dried amorphous SiO2, with strained, exposed Si and 1.4 free OH per nm², reaction MoO2Cl2 → MoO2Cl2* (in which the surface's O-Si bond parts) at a full inhibitor layer of butanethiol (bound by BuSH → C4H9S* + H*; 0.7 per nm²), 1.45 nm² cell, gas at 10 Pa by transition-state theory on optB88-vdW//r2SCAN+rVV10 (remark: not checked against measurements; an unconfirmed saddle; one patch of a glass that a learned potential made; the slab has a lower form; with estimated vibrations) => Arrhenius activation energy for reaction from the adsorbed state (400 °C) 0.15 eV, log10 of the surface reaction rate constant relative to the adsorbed state, k in s⁻¹, T = 400 °C 10.7, base-10 logarithm of the reverse rate coefficient in s⁻¹ at 400 °C 6.5, log10(forward TOF / s⁻¹) at 400 °C, without the back reaction 2.9
missing O atom near the interface of an Al2O3 film on GaN(0001), 4.7 Å into the amorphous Al2O3 from interface 2, the N face, (000-1), of GaN against Al2O3, total charge +1, reaction: H in the O vacancy → the vacancy + H on a nearby anion by HISS + transition-state theory with a kT/h prefactor (remark: one path at one site in one model; not checked against measurements) => decadic logarithm of the forward rate constant in 1/s, corrected for zero-point energy, at 125 °C -30.0, decadic logarithm of the forward rate constant in 1/s, corrected for zero-point energy, at 400 °C -12.2, log10 of the ZPE-corrected reverse rate constant in s⁻¹ at 125 °C 10.9, log10 of the ZPE-corrected reverse rate constant in s⁻¹ at 400 °C 11.9
the reaction Al(CH3CH(CH2)CH3)2(dmap)* → Al(CH3CH(CH2)CH3)2* + dmap* on Al/Ni-terminated NiAl(110), dmap: 1-dimethylamino-2-propoxide by RPBE//rev-vdW-DF2 (remark: only an estimate, as no saddle converged) => transition-state energy relative to the gas-phase reactant 1.12 eV
scission of HN(CH3)2* into CH3NHCH2* and H* on the (100) face of the δ phase of Ni2Si terminated by Ni (axes b < a < c) by harmonic transition-state theory on rev-vdW-DF2 (remark: this method missed its lab check on barriers) => log10(k_1/s⁻¹), forward step, T = 200 °C 2.9, log10(k_1/s⁻¹), forward step, T = 300 °C 4.5, log10(k_1/s⁻¹), forward step, T = 400 °C 5.7, log10(k_rev/s⁻¹) at 300 °C, per site at unit coverages 8.6, log10 of the fraction of gas-phase collisions with the surface that lead to reaction at 300 °C -0.2